Task: estimate the LDA (VWN) result for tetragonal Fe₆AlGa intermetallic (space group P4/mmm, tetragonal) ((1+1) SL).
Answer: total magnetic moment per atom 1.4 μB per atom

Q: What does r2SCAN give for tetragonal Ti₃Au intermetallic (space group P4/mmm, tetragonal)?
A: The average DOS within approximately ±0.4 eV of the Fermi level is 0.943 states/eV per atom.